Simulation summary

Compound	Symmetry	Theory	Mean density of states in a window of roughly ±0.2 eV centred on EF [states/eV per atom]	Mean Fermi velocity ⟨vF⟩ [10⁵ m/s]
LaIn intermetallic	Imma, #74	optB88-vdW	0.546	4.611